First-principles data

At the r2SCAN meta-GGA level, monoclinic GaGe<sub>3</sub>N<sub>5</sub> (space group Pm, No. 6) (without spin polarization) shows a mean atomic volume of 12 Å³ per atom.
At the r2SCAN+U level, orthorhombic GeV<sub>2</sub>O<sub>5</sub> (space group Fddd, No. 70) shows a mean atomic volume of 12 Å³ per atom.
According to r2SCAN+rVV10, GaAl2MoTe6 (space group P2/c) has a ρ of 6.05 g/cc, an E<sub>hull</sub> (compound itself excluded from the hull) of 174 meV/atom, an atomization energy per atom of 3.42 eV atom⁻¹ and a DOS(E<sub>F</sub>) of 0.31 per eV per atom.
At the r2SCAN+U level, triclinic Mg<sub>2</sub>AlCr<sub>2</sub>F<sub>15</sub> (space group P1, No. 1) shows a ρ of 2.98 g/cc and an E<sub>hull</sub> (compound itself excluded from the hull) of 37 meV/atom.
At the r2SCAN meta-GGA level, orthorhombic Co<sub>2</sub>RuO<sub>4</sub> (space group Imm2, No. 44) shows a net spin moment of 0.0 μB per atom.
At the r2SCAN meta-GGA level, hexagonal Sc<sub>6</sub>FeTe<sub>2</sub> (space group P-62m, No. 189) shows a shear modulus of elasticity of 42 GPa and a Young's modulus of 106 GPa.
At the HSE06 hybrid DFT level, RuTaO4 (space group I41md) shows a computed lowest direct bandgap of 1.72 eV.
At the r2SCAN meta-GGA level, monoclinic Hf<sub>2</sub>TiO<sub>6</sub> (space group C2/c, No. 15) shows a ΔE<sub>f</sub> of -3.6 eV atom⁻¹.
At the r2SCAN meta-GGA level, triclinic Ag<sub>2</sub>SiO<sub>5</sub> (space group P-1, No. 2) shows a mean atomic volume of 14 Å³ per atom.
According to r2SCAN+rVV10, triclinic CuMoTe<sub>2</sub>S<sub>6</sub> (space group P-1, No. 2) has a mean atomic volume of 23 Å³ per atom.
According to r2SCAN+rVV10, Ni3FeV4Te8 (space group Pm) (remark: the magnetic order is undecided) has a largest atomic magnetic moment of 2.82 μB, a magnetic polarization J of 0.00 T and an abs((N_↑ − N_↓)/(N_↑ + N_↓)) at E<sub>F</sub> of 0.00 %.
According to HSE06 hybrid DFT, trigonal Th<sub>2</sub>COTe (space group P3m1, No. 156) has a computed VBM–CBM gap of 1.6 eV.
At the r2SCAN meta-GGA level, the (1 1 2) facet of tetragonal Ag<sub>4</sub>TeO<sub>5</sub> (space group I-4m2, No. 119) shows a surface formation energy of 0.6 J m⁻².
According to r2SCAN+U+rVV10, orthorhombic MnInO(AsO<sub>4</sub>) (space group Pnnm, No. 58) has a ρ of 4.58 g/cc and an E<sub>hull</sub> (compound itself excluded from the hull) of 71 meV/atom.
At the r2SCAN meta-GGA level, the (1 1 1) facet of orthorhombic FeB (space group Cmcm, No. 63) shows a work function of 5.0 eV. Measurements on FeB (Pnma) find a work function of 3.6 eV.
According to r2SCAN+rVV10, orthorhombic FeGeS<sub>2</sub> (space group Pnma, No. 62) has a ρ of 4.02 g/cc and an atomization energy per atom of 4.13 eV atom⁻¹.